transition-state theory on r²SCAN+rVV10 predicts that the reaction Ru(dmbd)(CO)3 → C9H9O3Ru* + H* (by C-H scission; Ru(dmbd)(CO)3 = tricarbonyl(2,3-dimethylbutadiene)ruthenium) at a full inhibitor layer of butylphosphonic acid (bound by BuPO3H2 → PC4H10O3* + ½ H2; 5.7 per nm²) on bare Ru(0001) (1.57 nm² cell, gas at 10 Pa) (remark: not checked against measurements; a structure isn't fully relaxed; a surface atom is drawn up, over an unknown barrier; from a constrained structure, not a true saddle; the final products' energy is unknown; the reference layer relaxed to a lower form; with estimated vibrations) has a common logarithm of the net per-site reaction rate in s⁻¹ at 150 °C, competition from other reactions ignored of -95.9, a common logarithm of the net per-site reaction rate in s⁻¹ at 250 °C, competition from other reactions ignored of -78.1 and a common logarithm of the net per-site reaction rate in s⁻¹ at 350 °C, competition from other reactions ignored of -66.0.

transition-state theory on optB88-vdW//r²SCAN+rVV10 predicts that the reaction [CHO2]* + Ru(tmm)(CO)3 → [CHO2]Ru(tmm)(CO)2* + CO (Ru(tmm)(CO)3 = tricarbonyl(trimethylenemethane)ruthenium) at a full inhibitor layer of HCOOH (bound by HCOOH + OH* → CHO2* + H2O; 4.1 per nm²), less one molecule per cell, on amorphous SiO$_{2}$ with 4.1 OH per 100 Å² of surface (at a gas pressure of 10 Pa, in a 1.45 nm² simulation cell) (remark: not checked against measurements; an unconfirmed saddle; one patch of a glass that a learned potential made; the slab has a lower form; with estimated vibrations) has a common logarithm of the net per-site reaction rate in s⁻¹ at 150 °C, competition from other reactions ignored of -12.8, a common logarithm of the net per-site reaction rate in s⁻¹ at 250 °C, competition from other reactions ignored of -10.7 and a common logarithm of the net per-site reaction rate in s⁻¹ at 350 °C, competition from other reactions ignored of -9.2.